Computed values

According to transition-state theory on rev-vdW-DF2//r2SCAN+rVV10, the reaction [C2H3O2]* + MoO2Cl2 → Cl* + [C2H3O2]MoO2Cl at a full inhibitor layer of acetic acid (bound by AcOH + OH* → C2H3O2* + H2O; 3.4 per nm²), less one molecule per cell, on amorphous SiO2 with 4.1 OH per nm² (1.45 nm² cell, gas at 10 Pa) (remark: not checked against measurements; one patch of a glass that a learned potential made; the slab has a lower form; with estimated vibrations) has a log10 of the forward rate constant from the adsorbed state (s⁻¹) at 400 °C of 2.0.
According to r2SCAN with semicore states, an O atom (bonded to 1 In and 3 Zn at 1.99 to 2.08 Å) in In-Ga-Zn oxide (amorphous, 3:1:2 metal atomic ratio) (sample 6, generated by quenching, no defect introduced) (remark: such values missed their lab check; a learned potential made the glass; the sign means little, as η is near 1) has a C_Q (e²qQ/h) of ¹⁷O of 2.38 MHz.
According to HISS, O at an interstitial site in low-density amorphous InGaZnO₄, ρ = 5.53 g cm⁻³ (peroxide site, bond lengths at q = 0: O(1)–Ga 1.87 Å, O(1)–Zn 1.95 Å, O(2)–Zn 1.96 and 2.19 Å) (remark: a learned potential made the glass; not checked against measurements, and a related check on crystals missed; a single hole may be bound too weakly; one site in one model; includes a lasting rearrangement of the glass) has a (0/-1) level's depth below the conduction band minimum of 1.68 eV and a (0/-1) level relative to the valence band maximum of 1.88 eV.
According to harmonic transition-state theory on RPBE//rev-vdW-DF2, AlH(CH₃)₂Br(ads) → Al(CH₃)₂Br(ads) + H(ads) on Al-terminated Al₃Ti(110) has a log10(kf/s⁻¹) at 200 °C of 12.3, a log10(kf/s⁻¹) at 300 °C of 12.4 and a log10(kf/s⁻¹) at 400 °C of 12.5.
At the ωB97M-V//ωB97X-D3(BJ) level, the gas-phase ion-pair formation e⁻ + SiF3(dmae) → SiF3⁻ + dmae⁺ (rearranged) + e⁻ (dmae: 2-dimethylaminoethoxo) (remark: not checked against measurements) shows a thermodynamic threshold (T = 0 K) of 7.95 eV.
At the HSE06 + Boltzmann transport with a constant mean free path level, Cu1 P1 Zr4 (P4/mcc, No. 124) (r2SCAN-relaxed structure) (remark: not checked against measurements) shows a [ρ(B) − ρ(0)]/ρ(0) (orbital, B ⊥ J, mean of three axes, Bλ = 100 T nm) of 5.4 %, a [ρ(B) − ρ(0)]/ρ(0) (orbital, B ⊥ J, mean of three axes, Bλ = 1000 T nm) of 110 %, a longitudinal Lorentz-force magnetoresistance Δρ/ρ0 (three-axis mean, B × mean free path = 100 T nm) of 2.3 % and a longitudinal Lorentz-force magnetoresistance Δρ/ρ0 (three-axis mean, B × mean free path = 1000 T nm) of 29 %.
At the HSE06 at r2SCAN's lattice level, P on Si's site next to interstitial N in 4H-SiC (P63mc) (4H polytype, charge 0, Cs symmetry, local vibrational mode: the 2nd highest of 3) (remark: may lie within the host's longitudinal optical band) shows a harmonic frequency of 1014 cm-1.
According to DFT-r2SCAN, H interstitial defect in amorphous Ga₂O₃ (+1 charge state, OH with O bonded to Ga×3 (1.96/2.15/2.25 Å), d(H···O) = 1.99 Å to the next O) (remark: a learned potential made the glass; this method's wavenumbers just missed their lab check) has a harmonic O-H stretching frequency of 3502 cm-1, an O–H bond distance of 0.979 Å and a net atomic charge of H from Bader analysis of 0.62 e.
According to r2SCAN-D4//ωB97X-D3(BJ), the formation of the Co(OH)⁺/Cl⁻ ion pair in electron collisions with free CoCl(OH) molecules (remark: not checked against measurements) has a thermodynamic threshold (T = 0 K) of 9.03 eV.
According to LAK on r2SCAN geometries, a Zn atom (bonded to 4 O; 3.54 Å from the defect) at interstitial H (charge +1; as a hydroxyl; nearest metals Zn at 2.3 Å, Zn at 2.5 Å, Zn at 2.5 Å, In at 2.6 Å and Ga at 2.7 Å) in In-Ga-Zn oxide (amorphous, 1:1:4 metal atomic ratio) (remark: such values missed their lab check; a learned potential made the glass) has a ⁶⁷Zn quadrupolar coupling constant C_Q of -21.6 MHz.
According to DFT-HSE06, N_{As} in zinc-blende InAs (F4̄3m, No. 216) (charge-neutral) has a N–In interatomic distance (4 closest In neighbours) of 2.28 Å and a force constant k of the N–In stretch (4 nearest In atoms) of 4.0 eV/Å².
At the ωB97M-V//ωB97X-D3(BJ) level, the gas-phase dissociative ionization e⁻ + NMe2 → MeN=CH2 + H⁺ + 2 e⁻ (parent molecule: dimethylaminyl radical) (remark: not checked against measurements) shows a thermodynamic threshold (T = 0 K) of 14.91 eV.
At the HISS level, Na_{Hf} in m-HfO₂ (total spin moment of 3 μB in the +2 charge state and 2 μB in the +1 charge state) (remark: the spin is unsure; the same atoms are lower as another defect; the host also self-traps holes; from an extrapolated curve; such barriers missed their lab check, and real ones can be far lower) shows a classical hole trapping barrier from configuration-coordinate potential energy curves, defect charge +1 before capture of 0.05 eV and a Marcus barrier for valence-band hole capture by the +1 charge state of 0.06 eV.
At the LAK ΔSCF on r2SCAN geometries level, an In atom (with a share of the trapped electrons; neighbours O at 2.16, 2.18, 2.25 and 2.38 Å; nearest metal Zn at 2.70 Å; 5.1 Å from the defect) at interstitial H (charge -1; as a hydroxyl; nearest metals In at 2.4 Å, In at 2.5 Å, Ga at 2.9 Å, Ga at 2.9 Å and In at 3.1 Å) in In-Ga-Zn oxide (amorphous, 4:2:3 metal atomic ratio) (remark: not checked against measurements; a learned potential made the glass; it may ionize in a larger cell; metals trap two of the electrons, and in HSE06 such forms are almost never as stable as charge +1; includes a lasting rearrangement of the glass; without the cell's charged background, about 0.2 eV higher per unit of positive charge) shows a XPS chemical shift ΔEb of the In 3d level relative to its mean in the defect-free film of -0.88 eV.
According to optB88-vdW//r2SCAN+rVV10, tetrakis(dimethylamido)hafnium adsorbed on a full inhibitor layer of benzenethiol (bound by PhSH → C6H5* + S* + ½ H2; 2.0 per nm²), less one molecule per cell, on bare W(110) (1.48 nm² cell) (remark: not checked against measurements) has a molecular adsorption energy (negative if bound) of -1.42 eV.
According to DFT-r2SCAN, Al-doped Σ9 (221)[11̄0] symmetric tilt grain boundary in bcc Mo (solute at the most compressed Mo site of the GB, 1 atom per 0.89 nm²) (remark: this method missed its lab check) has an impurity segregation energy with respect to the substitutional position in bulk Mo (negative = attractive) of -0.60 eV.
At the DFT-r2SCAN level, an O atom (bonded to 3 In and 1 Zn; 2.80 Å from the defect) at interstitial H (charge +1; as a hydroxyl; nearest metals In at 2.5 Å, In at 2.6 Å, In at 2.7 Å, In at 2.7 Å and In at 3.0 Å) in In-Ga-Zn oxide (amorphous, 5:1:3 metal atomic ratio) (remark: such values missed their lab check; a learned potential made the glass) shows a C_Q (e²qQ/h) of ¹⁷O of 3.81 MHz and a ηQ of 0.76.
At the DFT-r2SCAN level, diffusion of Ir atoms in bulk Ir (remark: this method missed its lab check) shows an activation energy of diffusion, Ea, with any defect formation energy included of 4.33 eV.
According to LAK on r2SCAN geometries, an O atom (bonded to 1 In, 1 Ga and 1 Zn; 3.04 Å from the defect) at interstitial H (charge +1; as a hydroxyl; nearest metals Zn at 2.6 Å, In at 2.7 Å, In at 2.7 Å, In at 2.9 Å and Zn at 2.9 Å) in In-Ga-Zn oxide (amorphous, 5:1:6 metal atomic ratio) (remark: such values missed their lab check; a learned potential made the glass) has a C_Q (e²qQ/h) of ¹⁷O of 4.47 MHz.
According to optB88-vdW//r2SCAN+rVV10, a full inhibitor layer of (3-aminopropyl)triethoxysilane (bound by APTES + OH* → SiC9H22NO3* + H2O) on amorphous Al₂O₃ surface with an OH density of 7.2 nm⁻² (lateral cell area 1.11 nm², 2.7 molecules per square nanometre) (remark: r2SCAN+rVV10 missed its lab check on layers' densities and losses; another form of the layer is likelier; one patch of a glass that a learned potential made; some protons have moved; the full layer is unfavourable at 200 °C and 100 Pa; the slab has a lower form) has an average energy change of the reaction per molecule of -0.79 eV and a reaction energy for reinstating the most weakly bound molecule in the layer of -0.60 eV.
At the PBEsol + defect scattering theory level, Cl on Al's site in Os2Al3 (I4/mmm) (the 4e Al site) (remark: not checked against measurements; spin-orbit coupling would change it) shows a Δρ0,avg/c in the dilute limit of 30.1 μΩ cm per at.%.
At the DFT-r2SCAN level, a Zn atom (bonded to 4 O; 2.48 Å from the defect) at interstitial H (charge -1; as a hydroxyl; nearest metals Zn at 2.5 Å, Zn at 2.5 Å, Zn at 2.5 Å, Ga at 3.2 Å and Ga at 3.2 Å) in In-Ga-Zn oxide (amorphous, 1:2:1 metal atomic ratio) (remark: not checked against measurements; a learned potential made the glass; metals trap two of the electrons, and in HSE06 such forms are almost never as stable as charge +1; includes a lasting rearrangement of the glass; without the cell's charged background, about 0.2 eV higher per unit of positive charge; with the core hole its sign may differ) shows an initial-state Zn 1s core-level shift (CLS) from the mean Zn binding energy in the defect-free film of 0.06 eV and a Zn 1s binding energy shift in the initial-state approximation, relative to the same atom without the defect of 0.30 eV.
At the DFT-r2SCAN level, the Σ5 (210)[001] symmetric tilt grain boundary in rutile TiO2 (remark: not checked against measurements; may depend on the cell's size; a lower structure may exist) shows an ideal work of separation referenced to relaxed pristine surfaces of 1.19 J m-2.
According to LC-ωPBE-D3(BJ)/SMD//B3LYP-D4, the aqueous cleavage of the Zr-O bond of Zr(OH)3-OZr(OH)3 (a cluster model of ZrO2) by H2O2 (keeping its O-O bond) (3 further explicit waters, etchant at 1 mol/L, an alternative to the lowest path found, a path on which the metal first binds the new group) (remark: this method missed its lab check; the metal has fewer neighbors than in many solids, so may react far more easily than its film; the metal may hold too few waters; ωB97M-V's barriers on metals are below measured ones; forms with a further bridge, which can be much lower, were left out) has a Gibbs free energy barrier at 25 °C (largest rise from the reactants or any preceding minimum) of 69.6 kJ mol⁻¹.